First-principles data

FeIr2Ge4 in C2/m by r2SCAN meta-GGA => ωp 3.27 eV, rms electron group velocity at EF 4.67 ×10⁵ m/s, figure of merit ρ0λ 23.1 ×10⁻¹⁶ Ω m², minimum plasma frequency 1.86 eV, largest intraband plasma frequency 4.49 eV, resistivity–mean free path product along the best axis 12.5 ×10⁻¹⁶ Ω m²
CaFe2Ge3 in Cmcm, #63 by r2SCAN meta-GGA => ωp 1.08 eV, rms electron group velocity at EF 2.25 ×10⁵ m/s, figure of merit ρ0λ 104 ×10⁻¹⁶ Ω m², minimum plasma frequency 0.97 eV, largest intraband plasma frequency 1.18 eV, resistivity–mean free path product along the best axis 93.3 ×10⁻¹⁶ Ω m²
MoMn4Ir in F-43m, #216 by r2SCAN meta-GGA => ωp 2.81 eV, rms electron group velocity at EF 2.29 ×10⁵ m/s, figure of merit ρ0λ 15.2 ×10⁻¹⁶ Ω m²
Sc2ZrFe4Ge4 in Immm by r2SCAN meta-GGA => ωp 1.46 eV, rms electron group velocity at EF 1.63 ×10⁵ m/s, figure of merit ρ0λ 40.1 ×10⁻¹⁶ Ω m², minimum plasma frequency 1.13 eV, largest intraband plasma frequency 1.72 eV, resistivity–mean free path product along the best axis 30.8 ×10⁻¹⁶ Ω m²
V6IrPt in Pm-3 by r2SCAN meta-GGA => ωp 3.46 eV, rms electron group velocity at EF 2.47 ×10⁵ m/s, figure of merit ρ0λ 11.4 ×10⁻¹⁶ Ω m²
BaSrCa2In2 in P-3m1, #164 by r2SCAN meta-GGA => ωp 2.06 eV, rms electron group velocity at EF 2.89 ×10⁵ m/s, figure of merit ρ0λ 36.3 ×10⁻¹⁶ Ω m², minimum plasma frequency 1.97 eV, largest intraband plasma frequency 2.23 eV, resistivity–mean free path product along the best axis 29.8 ×10⁻¹⁶ Ω m²
Sr3Pd8Pt in R-3m, #166 by r2SCAN meta-GGA => ωp 2.70 eV, rms electron group velocity at EF 2.64 ×10⁵ m/s, figure of merit ρ0λ 20.9 ×10⁻¹⁶ Ω m², minimum plasma frequency 2.04 eV, largest intraband plasma frequency 2.97 eV, resistivity–mean free path product along the best axis 16.7 ×10⁻¹⁶ Ω m²
Ba2Pd4Ge3Sb in P-4m2, #115 by r2SCAN meta-GGA => ωp 3.86 eV, rms electron group velocity at EF 4.86 ×10⁵ m/s, figure of merit ρ0λ 17.9 ×10⁻¹⁶ Ω m², minimum plasma frequency 2.34 eV, largest intraband plasma frequency 4.43 eV, resistivity–mean free path product along the best axis 13.4 ×10⁻¹⁶ Ω m²